Calculated properties

We ran OFR2 on Hf₃Zr₄N₇ (space group R3, No. 146) and found that its density of electronic states g(E) within roughly 0.4 eV on either side of the Fermi level is 0.333 states/eV per atom.
When the neutral Va_Ba defect in Ba₂ZrTiO₆ (space group P4mm, No. 99) (calculated in a cell of 30 atoms) is calculated with DFT-r2SCAN, the average outward displacement of the defect's nearest neighbors is 0.076 Å and the maximum atomic displacement in the host lattice is 0.110 Å.
We ran DFT-HSE06 on the (0 1 0) facet of MoSi₃C₄ (space group Cm, No. 8) (7.7-Å-thick slab) (remark: doubtful: it includes the strain energy of another functional's geometry) and found that its surface energy σ is 2.2 J m-2.
When the (100) surface of CdSnZn2Te4 (space group C2/m) (13.7 Å film) is calculated with DFT-PBEsol, the calculated energy band gap is 0.0 eV.